We ran HSEsol on the (10-10) surface plane of Ti3W3Al2 intermetallic (R32, No. 155) (6.1 Å film) (remark: doubtful: it includes the strain energy of another functional's geometry) and found that its surface formation energy is 2.62 J/m2.
When a (010) film of La2OS2 (about 8 Å thick (on the ordered crystal's own axes), with Se for the outermost S) is calculated with DFT (r2SCAN), the electron affinity χ is 2.90 eV.
When Zr10Ga2CdIn3 intermetallic (Fmm2, No. 42) is calculated with PET-OMat-S (machine-learned potential), the average volume per atom is 21.8 Å^3/atom.
When the (100) surface of TiIrAl2 (I-4m2) (11.7 Å film) is calculated with MS-B86bl, the work function Φ is 4.28 eV.
We ran DFT (r2SCAN) on CoCu3 intermetallic (C2/m, No. 12) and found that its total magnetic moment per atom is 0.47 μB/atom.
We ran TASK on the (10-10) surface of BaCu2In (P63/mmc) (7.8 Å film) and found that its work function Φ is 2.44 eV.
When La4AgAl (P4/mmm) is calculated with vdW-DF-cx, the density of states N(E) averaged over approximately EF ± 0.2 eV is 1.172 states/eV per atom.
We ran hybrid DFT (HSE06) on a (11-20) film of YCuP (about 8 Å thick (on the ordered crystal's own axes), with Au for the outermost Cu) and found that its density of states N(E) averaged over approximately EF ± 0.2 eV is 0.329 states/eV per atom.